MACE-MPA-0 (machine-learned potential) gives YMo2Al4 [I4/mmm] a cell volume per atom of 18 Å^3/atom. MACE-MPA-0 (machine-learned potential) gives triclinic Ba5Ca3Cd2 [P1, no. 1] an E_f of -0.1 eV/atom. r2SCAN meta-GGA gives hexagonal Pt5Sr [P6/mmm, no. 191] (+2.4% equibiaxial strain in (10-10), other strain components zero) a lowest zone-center optical phonon frequency (negative if imaginary) of 53.74 1/cm. PET-OMAD-S (machine-learned potential) predicts that tetragonal AlCuSe4Sn [I-4, no. 82] ((001) biaxial strain, ε = +2%) has an energy difference ΔE with respect to the unstrained lattice of 2.676 meV per atom and an average in-plane normal stress (+ tensile, − compressive) of 0.864 GPa. As measured, Na3P (P63/mmc) has a density of 1.75 g/cm³ (X-ray density) and a = 4.98, c = 8.8 Å (Na3As type). DFT (PBEsol) predicts that hexagonal Na3P [P63/mmc, no. 194] has a density of 1.798 g/cm^3, a nearest-neighbor distance averaged over all atoms of 2.870 Å, a lattice parameter along the a axis of 4.928 Å, a length of lattice vector c of 8.779 Å and an average Na-site bond length (first coordination sphere) of 3.135 Å. HSE06 hybrid DFT predicts that rhombohedral KNbO3 [R3m, no. 160] has a computed E_g (direct) of 4.546 eV. DFT (PBEsol) gives rhombohedral CdMgPd3Si [R3m, no. 160] (+0.8% uniaxial strain parallel to [1-100]) a density of electronic states g(E) within roughly 0.2 eV on either side of the Fermi level of 0.211 states/eV per atom, an energy difference ΔE with respect to the unstrained lattice of 0.511 meV per atom and a uniaxial stress (+ tensile, − compressive) of 1.267 GPa. MS-PBEl predicts that Heusler GaNi2Zr has a density of electronic states g(E) within roughly 0.2 eV on either side of the Fermi level of 0.772 states/eV per atom and a mean magnitude of the group velocity on the Fermi surface of 3.365 10⁵ m/s. DFT (PBEsol) predicts that trigonal Cs3Bi2Cl9 [P-3m1] has a cell volume per atom of 34 Å^3/atom. DFT-LDA predicts that hexagonal CsRbS4Sc2 [P-6m2, no. 187] has an E_f of -1.9 eV/atom. r2SCAN+rVV10 predicts that Cu3Al [I4/mmm] has a cell volume per atom of 12 Å^3/atom. DFT (PBEsol) predicts that tetragonal AgGaV2 [P4/mmm, no. 123] has a stiffness matrix element C13 of 128.2 GPa, a stiffness matrix element C33 of 248.3 GPa, a stiffness matrix element C44 of 110.2 GPa, a free-carrier plasma energy averaged over all directions of 4.709 eV, an intraband plasma frequency ω_p (E ∥ ab) of 5.201 eV and a Drude plasma frequency for light polarized along c of 3.525 eV.